First-principles data

Q: What does rev-vdW-DF2//r²SCAN+rVV10 give for the reaction [C6H6N]* + MoCl5 → Cl* + [C6H6N]MoCl4 at a full inhibitor layer of aniline (bound by aniline + OH* → C6H6N* + H2O; 3.3 per nm²) on hydroxyl-covered hexagonal La2O3(0001) (OH coverage 10.0 nm⁻²) (1.20 nm² supercell) (remark: not checked against measurements; from a constrained structure, not a true saddle; the adsorbed precursor is ionized, so this holds only at about one per cell; the constraint may raise the top; the slab has a lower form; the surface has many forms, and lower ones may exist)?
A: The activation barrier (from the adsorbed state) is 0.34 eV.

Task: estimate the transition-state theory on r²SCAN+rVV10 result for the reaction [C8H17S]* + Hf(NMe2)4 → NMe2* + [C8H17S]Hf(NMe2)3 (Hf(NMe2)4 = tetrakis(dimethylamido)hafnium) at a full inhibitor layer of 1-octanethiol (bound by OctSH → C8H17S* + ½ H2; 6.1 per nm²) on bare W(110) (1.48 nm² cell, gas at 10 Pa) (remark: not checked against measurements; an inhibitor lifts off the surface, over an unknown barrier; from a constrained structure, not a true saddle; the final products' energy is unknown; with estimated vibrations).
Answer: log10 of the net rate per site in s⁻¹, ignoring competing reactions (150 °C) -124.1, log10 of the net rate per site in s⁻¹, ignoring competing reactions (250 °C) -101.7 and log10 of the net rate per site in s⁻¹, ignoring competing reactions (350 °C) -86.4